At the r2SCAN meta-GGA level, interstitial H in Pr3Mg2Pd6 (Im-3m, #229) (remark: 4f moments left out) shows a binding energy E_b of one inserted H atom of 0.73 eV, a relaxation volume of one H interstitial of -0.2 Å³ and a change in total magnetic moment of the cell on adding one H atom of -0.87 μ_B. According to r2SCAN meta-GGA, interstitial H in Lu3Y2Pt2In (I-42m) has a binding energy E_b of one inserted H atom of 1.21 eV, a relaxation volume of one H interstitial of -0.2 Å³ and a change in total magnetic moment of the cell on adding one H atom of -0.95 μ_B. According to r2SCAN meta-GGA, interstitial H in ZrTa3C4 (C2/m, #12) has a binding energy E_b of one inserted H atom of -1.77 eV, a relaxation volume of one H interstitial of 3.1 Å³ and a change in total magnetic moment of the cell on adding one H atom of 0.00 μ_B. According to r2SCAN meta-GGA, interstitial H in NdNiAl4 (Cmcm, #63) (remark: 4f moments left out) has a binding energy E_b of one inserted H atom of -0.17 eV, a relaxation volume of one H interstitial of 2.4 Å³ and a change in total magnetic moment of the cell on adding one H atom of 0.00 μ_B.